Calculated properties

Formula & Space group & System & Theory & Result & expt. \\
\hline
Cr2Mn & P-3m1 & (10-10) surface, 10.2 Å film & HISS & work function 4.13 eV & - \\
2H-WS2 & P63/mmc & Ge substituting for S, 1 in 16 & r2SCAN+D3(BJ) & calculated widest gap in the density of states around EF 0.587 eV; calculated highest occupied to lowest unoccupied eigenvalue gap 0.000 eV & undoped WS2 (2H, P63/mmc): band gap = 1.3 eV (indirect) \\
Zr4Mn & I4/m & - & DFT (PBEsol) & lowest zone-center optical phonon frequency (negative if imaginary) 61.53 cm-1 & - \\
V3Ta2NbC6 & P4mm & neutral V vacancy (site 3 of 3), 48-atom cell, from the pure elements & r2SCAN meta-GGA & ΔEf 4.35 eV & - \\